Calculated properties

At the r2SCAN meta-GGA level, a defect pair of a H interstitial defect and a F interstitial defect in monoclinic HfO2 (P21/c) (net spin moment: 0 μB for charge 0, 1 μB for charge -1) (remark: one charge is never the lowest (negative U); one charge would lose its carrier to a band; such values missed their lab check) shows an energy released on relaxing charge state 0 from the equilibrium geometry of charge state -1 to its own of 0.71 eV, a Huang–Rhys factor in charge state 0, starting from the geometry of charge state -1 of 17, an effective phonon energy at charge 0, 0/-1 configuration coordinate of 32 meV and an effective phonon energy at charge -1, 0/-1 configuration coordinate of 20 meV. According to DD-r2SCAN, a Nb interstitial defect in Si (net spin moment: 3 μB for charge +2, 2 μB for charge +1) (remark: such values missed their lab check) has an energy released on relaxing charge state +2 from the equilibrium geometry of charge state +1 to its own of 0.07 eV, a Huang–Rhys factor in charge state +2, starting from the geometry of charge state +1 of 2.6, an effective phonon energy at charge +2, +2/+1 configuration coordinate of 28 meV, an energy released on relaxing charge state +1 from the equilibrium geometry of charge state +2 to its own of 0.07 eV, a Huang–Rhys factor in charge state +1, starting from the geometry of charge state +2 of 2.5 and an effective phonon energy at charge +1, +2/+1 configuration coordinate of 30 meV. According to r2SCAN meta-GGA, a H interstitial defect in β-Si3N4 (total magnetic moment 0 μB for q = +1 and 1 μB for q = 0, metastable configuration at q = 0) (remark: one charge is never the lowest (negative U); such values missed their lab check) has an energy released on relaxing charge state +1 from the equilibrium geometry of charge state 0 to its own of 1.82 eV, a Huang–Rhys factor in charge state +1, starting from the geometry of charge state 0 of 30, an effective phonon energy at charge +1, +1/0 configuration coordinate of 57 meV, an effective phonon energy at charge 0, +1/0 configuration coordinate of 49 meV and a PL band width W(0 K) for hole capture by the 0 state of 0.86 eV.